Calculated properties

formula & symmetry & theory & remark & mixing energy relative to Sr and Li in the Im$\bar{3}$m structure [meV/atom] \\
\hline
Li$_{3}$Sr & Fm$\bar{3}$m, No. 225 & DFT (PBE) & doubtful: it includes the strain energy of another functional's geometry & 42.46 \\